First-principles data

crystal, symmetry, system, experiment, functional, result
VW4Si3, I4/mcm, "(101) surface, 10.7 Å film", -, DFT-PBEsol, density of states within about 0.2 eV of the Fermi level 0.752 states/eV per atom
MnRhSb, #216, -, saturation moment per atom = 1.21 μB (C1_b half-Heusler), DFT (LDA), net magnetic moment 1.03 μB per atom